Simulation summary

compound & symmetry & system & functional & remark & result \\
\hline
CrRh2Se4 & P-1 & - & r2SCAN+rVV10 & - & density of states N(E) averaged over approximately E_F ± 0.4 eV 0.346 states/eV per atom; maximum atom-resolved spin moment 3.336 Bohr magnetons \\
ScCu5 & F-43m & - & DFT-HSE06 & - & density of states N(E) averaged over approximately E_F ± 0.4 eV 0.424 states/eV per atom \\
Nb2W5C7 & P-6m2 & - & DFT-HSE06 & - & density of states N(E) averaged over approximately E_F ± 0.4 eV 0.263 states/eV per atom \\
α-Ta5Si3 & I4/mcm & Fe_Ta (site 3 of 3), dopant: Fe, 5% & DFT-HSE06 & - & density of states N(E) averaged over approximately E_F ± 0.4 eV 0.272 states/eV per atom; spin polarization around the Fermi energy -0.33 %; net spin magnetization integrated over the cell 3.74 Bohr magnetons; maximum atom-resolved spin moment 3.350 Bohr magnetons \\
ZrTaCo3Ni & R3m & - & PBEsol+SOC & doubtful: the average over energy may be far from the value at the Fermi level itself, and can even change the other way & density of states N(E) averaged over approximately E_F ± 0.4 eV 1.297 states/eV per atom \\
WAl3 & Pmm2 & - & DFT (LDA) & - & density of states N(E) averaged over approximately E_F ± 0.4 eV 0.344 states/eV per atom \\
ScZrIrAg & F-43m & neutral Sc_Ag, cell size N_atoms = 32 & DFT-PBEsol & - & density of states N(E) averaged over approximately E_F ± 0.4 eV 0.850 states/eV per atom \\
Zr5Te6 & P-3m1 & Sn_Zr (site 4 of 4), 1/15 substitution & SG4 & - & density of states N(E) averaged over approximately E_F ± 0.4 eV 0.615 states/eV per atom \\
LaThPt4Si4 & C2/m & neutral Pt_Si (site 2 of 2), cell size N_atoms = 30 & DFT-PBEsol & - & density of states N(E) averaged over approximately E_F ± 0.4 eV 0.526 states/eV per atom \\
ZrNi4Ga & F-43m & neutral Zr_Ni, cell size N_atoms = 24 & DFT (LDA) & - & density of states N(E) averaged over approximately E_F ± 0.4 eV 0.713 states/eV per atom \\
CuSn4 & Ccce & - & WC & - & density of states N(E) averaged over approximately E_F ± 0.4 eV 0.443 states/eV per atom \\
ScPdNiGa & F-43m & neutral Sc_Pd, cell size N_atoms = 32 & r2SCAN+rVV10 & - & density of states N(E) averaged over approximately E_F ± 0.4 eV 0.582 states/eV per atom \\
Sn3Si4 & C2/m & - & DFT (LDA) & - & density of states N(E) averaged over approximately E_F ± 0.4 eV 0.050 states/eV per atom \\
HfTi3C3N & R3m & Na_Hf, 1/4 substitution & DFT-PBEsol & - & density of states N(E) averaged over approximately E_F ± 0.4 eV 0.188 states/eV per atom \\
La8Ge5As & I-4 & neutral La vacancy (site 1 of 2), 28-atom cell & HISS & - & density of states N(E) averaged over approximately E_F ± 0.4 eV 0.359 states/eV per atom \\
Ba4LaRu3O12 & R-3m & - & DFT-r2SCAN & not the ground state & density of states N(E) averaged over approximately E_F ± 0.4 eV 0.256 states/eV per atom; spin polarization around the Fermi energy -89.98 %; maximum atom-resolved spin moment 1.162 Bohr magnetons \\
Zr8ZnCd3O2 & P1 & - & HSE12s & - & density of states N(E) averaged over approximately E_F ± 0.4 eV 0.624 states/eV per atom; E_mix (ref. Zr4Zn2O and Zr4Cd2O, both C2/m) 11.93 meV atom⁻¹ \\
Nb5Te4 & I4/m & La substituting for Nb (12-fold site), 1 in 15 & DFT-HSE06 & - & density of states N(E) averaged over approximately E_F ± 0.4 eV 0.486 states/eV per atom \\
Ir3Si & I4/mcm & Pb substituting for Si, 1 in 8 & DFT (LDA) & - & density of states N(E) averaged over approximately E_F ± 0.4 eV 0.629 states/eV per atom \\
TaNbCo3Cu & Amm2 & - & DFT-HSE06 & - & density of states N(E) averaged over approximately E_F ± 0.4 eV 0.694 states/eV per atom \\
Sc2Pt3CuSi4 & P-4m2 & Co_Pt (12-fold site), 1/12 substitution & DFT-PBEsol & - & density of states N(E) averaged over approximately E_F ± 0.4 eV 0.479 states/eV per atom \\
Mg2Ni3B & R-3m & neutral Ni-on-Mg antisite, 24-atom cell & AM05 & - & density of states N(E) averaged over approximately E_F ± 0.4 eV 0.598 states/eV per atom \\
Ti5Ir6Zn & C2/m & - & r2SCAN+D3(BJ) & - & density of states N(E) averaged over approximately E_F ± 0.4 eV 0.604 states/eV per atom \\
W3Ru & Pm-3n & Zr_W, 1/24 substitution & DFT (LDA) & - & density of states N(E) averaged over approximately E_F ± 0.4 eV 0.961 states/eV per atom \\